DFT results

When a two-dimensional (2D) nanosheet of GaS is calculated with r2SCAN meta-GGA, the minimum optical phonon frequency ω$_{min}$ at the Γ point (imaginary modes negative) is 72.88 cm⁻¹.